First-principles data

We ran LAK + Landauer transport on Al at the fcc Cu Σ13(320)[001] STGB (replacing Cu, 4.34 solute atoms per nm²) (remark: the same calculation in r2SCAN missed its lab check on pure metals' clean boundaries; may not be converged) and found that its solute contribution to the specific grain boundary resistance is 0.063 fΩ m², its resistance-area product is 0.183 fΩ m², its average reflection probability R is 17.6 % and its Landauer conductance per unit area is 0.9584 ×10¹⁵ S/m².

We ran PBE0-D3(BJ)//ωB97X-D3(BJ) on gaseous TeO (name: tellurium monoxide) (remark: this method's mean absolute error is over its lab check's limit) and found that its adiabatic electron affinity (AEA) is 1.69 eV.

When Li on Ge's site in α-GeSe [Pnma] is calculated with DD-RSH-CAM, the Li–Se nearest-neighbour bond length for charge -1 is 2.51 Å and the off-center distance of the Li dopant, charge state -1 is 0.15 Å.

We ran LDA on perovskite SrHfO3 with 1 Y_Hf and 1 Nb_Hf substitutions in 8 formula units (lowest arrangement found, stress-free, space group P-1, pseudocubic axes a ≤ b ≤ c, single domain at 0 K and fixed strain) (remark: the same calculation in r2SCAN+rVV10 missed its lab check) and found that its minimum eigenvalue of the total (electronic + ionic) dielectric tensor is 29.0, its middle principal value of the diagonalised static permittivity tensor is 36.2 and its static dielectric constant κ along the highest-permittivity principal axis is 44.3.

When tetragonal (P42/nmc) ZrO2 (clamped to the polar phase's (001) plane at -3% biaxial strain, in its own lowest orientation) is calculated with LDA (remark: not checked against measurements), the short lattice constant of the pseudocubic cell is 4.866 Å, the intermediate pseudocubic lattice parameter is 5.057 Å and the longest edge of the pseudocubic cell is 5.152 Å.

When bis(cyclopentadienyl)dimethylhafnium adsorbed on methyl-functionalized amorphous SiO2 (model of SiOCH) with 2.8 Si-CH3/nm² and 1.4 OH/nm² (A = 1.45 nm² per cell) is calculated with transition-state theory on ωB97M-V//r²SCAN+rVV10 (remark: not checked against measurements; one patch of a glass that a learned potential made; the slab may have a lower form), the molecular desorption activation energy from the local Arrhenius slope at 250 °C is 0.71 eV, the lg(k_des/s⁻¹), molecular desorption, T = 150 °C is 9.5, the lg(k_des/s⁻¹), molecular desorption, T = 250 °C is 11.2, the lg(k_des/s⁻¹), molecular desorption, T = 350 °C is 12.2 and the lg(k_des/s⁻¹), molecular desorption, T = 450 °C is 13.0.

We ran binary-encounter-Bethe (BEB) theory on Hartree-Fock orbitals with an ωB97M-V threshold on gaseous HCOF (name: formyl fluoride) (remark: not checked against measurements) and found that its electron-impact total ionization cross section (TICS) at 200 eV is 3.66 Å², its electron-impact total ionization cross section (TICS) at 500 eV is 2.38 Å² and its electron-impact total ionization cross section (TICS) at 1000 eV is 1.51 Å².

When Ni_Al–V_Al defect complex in orthorhombic Ni5Al3 [Cmmm, orthorhombic] (in the setting with a < b) is calculated with PBEsol + transition-state theory with r²SCAN vibrations (remark: the same calculation in r2SCAN missed its lab check on diffusion in compounds; a lower path may exist; a lower form of the defect may exist), the log10(D_defect,b / cm² s⁻¹) at 300 °C is -19.2.

When Hf5CuSb3 [P63/mcm] (r2SCAN structure) is calculated with r²SCAN+SOC + Boltzmann transport with a constant mean free path (remark: the same calculation in r2SCAN missed its lab check; so anisotropic that a polycrystal's value can lie far from the mean), the Hall carrier concentration nH at 295 K (from the magnitude of the mean RH) is 0.971 ×10²² cm⁻³ and the Hall mobility at 295 K normalized to a 1 nm mean free path is 2.65 cm² V⁻¹ s⁻¹.

When the reaction BN* → B* + N* on Si-terminated C54-TiSi2(111) is calculated with r²SCAN+rVV10//rev-vdW-DF2 (remark: not checked against measurements; the surface itself rearranges), the ΔrE for separately adsorbed species is -0.11 eV.

When the gas-phase dissociation Ni(vtms)(CO)2⁻ → Ni(vtms)(CO)⁻ + CO (vtms: vinyltrimethylsilane) is calculated with ωB97M-V//ωB97X-D3(BJ) (remark: not checked against measurements; the double hybrid and the other functionals disagree), the dissociation energy at 0 K is 1.21 eV.

We ran transition-state theory with Eckart tunneling on r²SCAN-D4//ωB97X-D3(BJ) on the bimolecular gas-phase exchange SiH2I2 + Zn(C2H5)2 → SiHI2CH2CH3 + ZnH(C2H5) (remark: not checked against measurements) and found that its log₁₀[k∞(100 °C)/(cm³ molec⁻¹ s⁻¹)] is -30.0, its log₁₀[k∞(200 °C)/(cm³ molec⁻¹ s⁻¹)] is -26.9, its log₁₀[k∞(300 °C)/(cm³ molec⁻¹ s⁻¹)] is -24.9 and its log₁₀[k∞(400 °C)/(cm³ molec⁻¹ s⁻¹)] is -23.4.

We ran r2SCAN on the 96 O atoms in InGaZnO4 (amorphous, quench rate = 270 K/ps) (melt-quench model no. 1, without defects) (remark: not checked against measurements; a learned potential made the glass) and found that its mean initial-state O 1s BE shift of the 4 atoms with 3 In nearest neighbors (vs. the overall O mean) is -0.52 eV, its mean initial-state 1s binding energy of the 6 O atoms bound to 3 In and 1 Ga minus that of all O atoms is 0.13 eV, its mean initial-state 1s binding energy of the 4 O atoms bound to 3 In and 1 Zn minus that of all O atoms is -0.22 eV, its mean initial-state 1s binding energy of the 8 O atoms bound to 1 In and 2 Ga minus that of all O atoms is 0.13 eV, its site-averaged initial-state O 1s core-electron binding energy (CEBE) shift in the 1 In + 2 Ga + 1 Zn coordination environment (5 sites, zero at the mean of all O) is 0.27 eV and its site-averaged initial-state O 1s core-electron binding energy (CEBE) shift in the 1 In + 1 Ga + 1 Zn coordination environment (14 sites, zero at the mean of all O) is -0.25 eV.

When a free-standing (110) slab, 1.2 nm thick, of cubic CoAl [Pm-3m, cubic] (6 atomic layers thick, [1-10] transport direction, T = 300 K) is calculated with r²SCAN on rescaled PBEsol geometries (remark: not checked against measurements), the Sharvin conductance per unit width is 6.56 G₀/nm, the conductance per unit cross-section in the ballistic limit is 0.425 ×10¹⁵ S/m², the conductance per unit cross section relative to bulk in the ballistic limit is 1.12 and the conductivity ratio σ/σ_bulk assuming equal, constant relaxation times is 0.950.

We ran B2GP-PLYP-D3(BJ)//ωB97X-D3(BJ) on gaseous Mn(CO)5 (name: pentacarbonylmanganese) (remark: not checked against measurements) and found that its first vertical ionization energy is 8.58 eV.

When dichlorobis(cyclopentadienyl)hafnium adsorbed on a full inhibitor layer of acetic acid (bound by AcOH + OH* → C2H3O2* + H2O; 6.7 per nm²) on amorphous HfO2 with 6.7 OH per nm² (1.19 nm² cell) is calculated with transition-state theory on ωB97M-V//r²SCAN+rVV10 (remark: not checked against measurements; one patch of a glass that a learned potential made; with estimated vibrations), the molecular desorption activation energy from the local Arrhenius slope at 250 °C is 0.95 eV, the lg(k_des/s⁻¹), molecular desorption, T = 150 °C is 6.3, the lg(k_des/s⁻¹), molecular desorption, T = 250 °C is 8.5 and the lg(k_des/s⁻¹), molecular desorption, T = 350 °C is 9.9.

When oxygen hopping between interstitial positions in tetragonal NbAl3 [I4/mmm, tetragonal] is calculated with RPBE on rescaled r²SCAN geometries (remark: not checked against measurements), the migration energy Em within the (001) plane excluding ZPE is 0.52 eV and the Em in the (001) plane (incl. r2SCAN ZPE) is 0.53 eV.

We ran PBEsol on B migration by the interstitial mechanism in HfZrO4 [Pc] (an ordered alloy, path: the lowest for long-range travel along one line, charge -1) (remark: not checked against measurements) and found that its diffusion barrier is 1.59 eV.

When an oxygen-on-carbon substitution adjacent to a nitrogen-on-carbon substitution in 4H-SiC (ground-state structure at each charge state q) is calculated with r2SCAN (remark: not checked against measurements), the minimum eigenvalue of the elastic dipole tensor P(q = -1), electron chemical potential at the VBM (positive for a defect that expands the host) is -2.9 eV, the middle principal elastic dipole moment at charge -1, Fermi level at VBM (sign convention: positive expands the crystal) is 6.8 eV and the elastic dipole tensor, max. principal value (q = -1, EF at VBM, > 0 for expansion) is 17.5 eV.

We ran RPBE//rev-vdW-DF2 on CH3CH2OH* → CH2CH2OH* + H* on Mo(110) already carrying 10.7 × 10¹⁴ F adatoms/cm² (in-plane cell area 1.12 nm²) (remark: not checked against measurements; the layer has a lower arrangement that the search missed) and found that its ΔrE for separately adsorbed species is 0.21 eV.

When H_O (one H on an O site) in amorphous In-Ga-Zn oxide with In:Ga:Zn = 1:3:6 is calculated with r2SCAN (remark: a learned potential made the glass; not checked against measurements), the σ(Em,min) over sites, metal-bound H → OH, q = +1 is 0.29 eV and the standard deviation among sites of the lowest barrier to a single H jump between cations, q = +1 is 0.55 eV.

We ran r2SCAN on an H atom (of a hydroxyl; nearest O at 0.976 and 2.05 Å; its O has In at 2.11 Å (which has 6 O), In at 2.24 Å (5 O)) at interstitial H (charge -1; as a hydroxyl; nearest metals In at 2.6 Å, In at 2.7 Å, Ga at 2.9 Å, Ga at 3.0 Å and Ga at 3.2 Å) in amorphous In-Ga oxide (In:Ga = 1:2) (remark: such values missed their lab check, which had only other elements; a learned potential made the glass; metals trap two of the electrons, and in HSE06 such forms are almost never as stable as charge +1; includes a lasting rearrangement of the glass) and found that its ²H quadrupole coupling C_Q (eQV_zz/h) is 0.260 MHz and its asymmetry ηQ of the quadrupole coupling tensor is 0.07.

We ran PBEsol on an isolated Ir adatom on W(100) (remark: the same calculation in r2SCAN+rVV10 missed its lab check on metal adatoms) and found that its E_ads (vs. isolated atom, negative = bound) is -9.048 eV.

When interstitial N2 in a-InGaZnO with In:Ga:Zn = 3:1:1 (next to a void, where at charge 0 it settles as molecular N2, both N atoms lacking metal bonds, Fermi level at the bottom of the conduction band, N2 gas as the reference state) is calculated with HSE06 (remark: a learned potential made the glass; not checked against measurements; without dispersion; one site in one model), the energy required to form the defect in charge state 0 is 0.40 eV.

We ran r2SCAN on the B20 CoSi(001) / 7 atomic planes of Ti-terminated rock-salt TiN(111) / B20 CoSi(001) junction (stack listed bottom to top, 5:12:5 surface unit cells, maximum strain 2.4%, twist between close-packed rows of successive crystals 7° then 7°) (remark: an idealized interface) and found that its vertical distance between the facing atomic planes of TiN and the CoSi above it is 2.40 Å, its nearest-neighbor N-Si distance (shortest) across the upper TiN/CoSi interface is 3.27 Å, its nearest-neighbor N-Co distance (shortest) across the upper TiN/CoSi interface is 3.18 Å, its nearest-neighbor Ti-Si distance (shortest) across the upper TiN/CoSi interface is 2.38 Å and its nearest-neighbor Ti-Co distance (shortest) across the upper TiN/CoSi interface is 2.30 Å.

We ran r²SCAN+rVV10 on a surface Si atom (bonded to 4 Ni and Si, and to C of the adsorbate; 0.2 Å above the adsorbate-free surface's top heavy atom; one of 2 alike) beside intact adsorbed NiCp2 on bare NiSi(010), in the setting Pnma, whose b is the shortest axis (coverage 0.89 per nm²) (remark: the thin slab distorts; the surface is metastable, as it has a lower form; partly dissociated, with a bond stretched by over 18%) and found that its d_min(Si–Ni) is 2.31 Å, its max. Si-Ni bond distance is 2.46 Å, its d_Si-Si is 2.47 Å and its substrate–adsorbate bond distance d(Si–C) is 1.96 Å.

We ran B2GP-PLYP-D3(BJ)//ωB97X-D3(BJ) on electron-impact cracking of FeS2 gas to FeS⁺ + S + 2e⁻ (remark: not checked against measurements; a ground state's spin is unsure) and found that its thermodynamic threshold (T = 0 K) is 10.48 eV.

When a C atom (bonded to 3 H and C; one of 3 alike) of intact adsorbed AlEt3 on bare (110) face of RuAl (at a coverage of 1.00/nm²) is calculated with RPBE ΔSCF on r²SCAN+rVV10 geometries (remark: not checked against measurements), the core-level C 1s binding-energy shift (relative to C bonded to 3 H and C in gaseous AlEt3, after adding the adsorbate-free surface's work function) is -1.59 eV.

We ran LAK on r²SCAN geometries on an In atom (bonded to 6 O; 3.87 Å from the defect) at an O vacancy (charge 0; the missing O was bonded to 1 In, 1 Ga and 1 Zn; nearest metals In at 1.1 Å, Zn at 1.8 Å, Ga at 2.9 Å, Zn at 3.1 Å and Zn at 3.3 Å) in amorphous mixed oxide of indium, gallium and zinc in the atomic proportions 1:1:4 (remark: such values missed their lab check, which had only other elements; a learned potential made the glass) and found that its quadrupole coupling constant C_Q of ¹¹⁵In is 138 MHz.

When the reaction Ru(EtCp)(dmpd) → Ru(dmpd)* + EtCp* (Ru(EtCp)(dmpd) = (2,4-dimethylpentadienyl)(ethylcyclopentadienyl)ruthenium) at a full inhibitor layer of acetylacetone (enol) (bound by Hacac → C5H7O2* + ½ H2; 3.4 per nm²) on bare (100) face of TiN (A = 1.78 nm² per cell) is calculated with r²SCAN+rVV10 (remark: not checked against measurements; a surface atom is drawn up, over an unknown barrier; from a constrained structure, not a true saddle; its electronic state is in doubt), the apparent activation energy relative to the separated reactants is 4.81 eV, the reaction barrier from the adsorbed state is 5.41 eV and the change in transition-state energy due to the inhibitor (inhibited − uninhibited, most favorable site on each) is 4.54 eV.

We ran scalar-relativistic ωB97M-V on an isolated pair of neutral K and Cu atoms (lowest electronic state found, head-on collision, by centre-of-mass energy) (remark: not checked against measurements) and found that its distance of closest approach r0 at E = 1 eV is 1.874 Å, its distance of closest approach r0 at E = 3 eV is 1.698 Å, its distance of closest approach r0 at E = 10 eV is 1.442 Å, its distance of closest approach r0 at E = 30 eV is 1.198 Å, its distance of closest approach r0 at E = 100 eV is 0.926 Å and its distance of closest approach r0 at E = 300 eV is 0.704 Å.

We ran rev-vdW-DF2//r²SCAN+rVV10 on S/β-Si3N4(0001) (6.0 NH2 nm⁻², 6.0 NH nm⁻²) (surface coverage 0.67 /nm²) (remark: not checked against measurements; at best metastable, as a reacted form is lower in r2SCAN+rVV10) and found that its adsorption energy (negative if bound) is -2.04 eV.